Within rev-vdW-DF2, the reaction Ru(EtCp)* + O* → Ru* + cyclo[C(CH2CH3)(O)CHCHCHCH]* on Ru(10-15) (remark: this method missed its lab check; the saddle is only one stage's, and another may be higher; the barrier may be far too high, as the path may not begin at the reactant's lowest pose; DFT didn't follow the whole path) is found to have an activation barrier from the separately adsorbed reactants of 2.66 eV.